Calculated properties

Calculations on rhombohedral ZrSiC2 (R3m) (uniaxially strained by +1.6% along [0001], zero transverse strain) with DFT (PBEsol) yield a mean distance to the nearest neighbour of 1.985 Å, a shortest distance from Zr to its first shell of neighbours of 2.121 Å and a longest distance from Zr to its first shell of neighbours of 2.275 Å.
With DFT (PBE), we obtain for Pb2TiSnO6 (Amm2) (+6.75% shear strain between [001] and [010]) a mean distance to the nearest neighbour of 2.048 Å, a shortest distance from Ti to its first shell of neighbours of 1.779 Å and a longest distance from Ti to its first shell of neighbours of 2.036 Å.